Calculated properties

indium manganese zirconium sulfide (In2MnZr2S6) (C2/m) was studied in DFT (PBEsol), where its E_f equals -1.03 eV per atom.
intermetallic Mn2FeGa (P4/mmm) was studied in DFT (PBEsol), where its E_f equals -0.05 eV per atom.
Within MS0, intermetallic Pt2Ni2CuRu3 (I4mm) (remark: doubtful: it includes the strain energy of another functional's geometry) is found to have an E_f of 0.13 eV per atom.
Within DFT (PBEsol), SrCa3Zn2N2As2 (Pm) is found to have an E_f of -0.91 eV per atom.